formula & case & functional & remark & result \\
\hline
bare NiAl(110) & surface Ni atom (bonded to H, 6 Al and 4 Ni, and to B of the adsorbate; 0.1 Å below the adsorbate-free surface's top heavy atom) beside intact adsorbed BH3, coverage 1.08 per nm² & r2SCAN ΔSCF on r2SCAN+rVV10 geometries & its lab check passed, but had no case like this & BE(Ni 2p3/2) relative to the Fermi edge with single-line experimental calibration 852.90 eV; nickel 2p3/2 core-electron binding energy shift (ΔCEBE) from the same level in the substrate 0.03 eV; initial-state contribution to the Ni 2p3/2 core-level shift relative to the substrate peak 0.14 eV; relaxation contribution to the Ni 2p3/2 chemical shift with respect to the substrate peak -0.11 eV \\
pristine NiSi(010) in the Pnma setting with b as the smallest lattice parameter & surface Ni atom (bonded to 4 Si, and to In of the adsorbate; 0.1 Å below the adsorbate-free surface's top heavy atom; one of 2 alike) beside reacted InMe3 (split into CH3In (on Ni and Si) and 2 × CH3 (on Si)), surface coverage 0.89 nm⁻² & r2SCAN ΔSCF on r2SCAN+rVV10 geometries & its lab check passed, but had no case like this; the thin slab distorts; the surface is metastable, as it has a lower form; its calibration, in a metal, may not carry over; other products may be lower & BE(Ni 2p3/2) relative to the Fermi edge with single-line experimental calibration 852.90 eV \\